DFT results

compound	system	functional	remark	result
amorphous oxide of In and Zn in the atomic ratio 1:5	O atom (bonded to 4 Zn at 1.95 to 2.04 Å) (the lower in coupling of 2 such), quenched structure 1, no defects	LAK on r²SCAN geometries	such values missed their lab check; a learned potential made the glass	¹⁷O quadrupolar coupling constant C_Q -2.04 MHz
a-InGaZnO (In:Ga:Zn = 3:1:1)	O atom (bonded to 3 In and 1 Zn; 3.03 Å from the defect) at an O vacancy holding one H (charge +1; as H on metal; the missing O was bonded to 2 In and 2 Zn; nearest metals Zn at 2.0 Å, In at 2.1 Å, In at 2.4 Å, Zn at 2.6 Å and Zn at 3.1 Å)	HSE06 on r²SCAN geometries	such values missed their lab check; a learned potential made the glass	¹⁷O quadrupolar coupling constant C_Q 3.36 MHz
amorphous In-Ga-Zn oxide (In:Ga:Zn = 5:1:3)	O atom (bonded to 2 In and 2 Zn; 2.52 Å from the defect) at an O vacancy (charge 0; the missing O was bonded to 2 In and 2 Zn; nearest metals In at 1.4 Å, Zn at 1.8 Å, Zn at 2.6 Å, In at 2.6 Å and Zn at 3.1 Å)	LAK on r²SCAN geometries	such values missed their lab check; a learned potential made the glass; the sign means little, as η is near 1	¹⁷O quadrupolar coupling constant C_Q 1.89 MHz
a-InGaZnO (In:Ga:Zn = 2:1:3)	O atom (neighbours Ga at 1.87 Å (which has 4 O), Zn at 1.91 Å (5 O), Zn at 2.15 Å (3 O), In at 2.37 Å (5 O); 3.12 Å from the defect) at an O vacancy holding one H (charge -1; as H on metal; the missing O was bonded to 2 In, 1 Ga and 1 Zn; nearest metals In at 2.1 Å, Zn at 2.1 Å, Ga at 2.1 Å, In at 2.2 Å and Zn at 3.3 Å)	LAK on r²SCAN geometries	such values missed their lab check; a learned potential made the glass; metals trap two of the electrons, and in HSE06 such forms are almost never as stable as charge +1; includes a lasting rearrangement of the glass	¹⁷O quadrupolar coupling constant C_Q 2.44 MHz; asymmetry parameter η of the electric field gradient tensor 0.10